First-principles data

r²SCAN+rVV10 predicts that triclinic C18H20Au2N8 (P-1, #2) has an elastic constant C11 of 23.5 GPa, an elastic constant C12 of 11.9 GPa, an elastic constant C13 of 15.4 GPa, an elastic constant C22 of 20.8 GPa, an elastic constant C23 of 17.7 GPa and an elastic constant C33 of 34.8 GPa.
r²SCAN+rVV10 gives triclinic C20H40Cl2CoN8O6 (P-1, #2) a N 2p electron count per atom (filled states) of 3.3, a nitrogen 2p band centre (filled states only, valence band top at zero) of -5.89 eV, a H 1s electron count per atom (filled states) of 0.6, a hydrogen 1s band centre (filled states only, valence band top at zero) of -7.23 eV, a Co 3d electron count per atom (filled states) of 7.2 and a cobalt 3d band centre (filled states only, valence band top at zero) of -1.79 eV.
r²SCAN+U gives monoclinic Bi6VO8(PO4)2 (C2, #5) an energy above the convex hull of 0.0 meV/atom, a calculated density of 7.95 g/cm³ and an energy of formation including the spin-orbit interaction of -1.817 eV per atom.
r²SCAN+U+rVV10 shifted to the HSE06 gap gives monoclinic FeClF6 (P21, #4) a long-wavelength index of refraction of 1.63, an ε_∞ of 2.65, a 589 nm refractive index of 1.66, a birefringence Δn at long wavelengths of 0.192, a birefringence at 589 nm of 0.205 and an Abbe number of 31.